With r²SCAN, we obtain for Ti3Ga2N2 [P63/mmc] a formation energy from the elements of -1.29 eV/atom.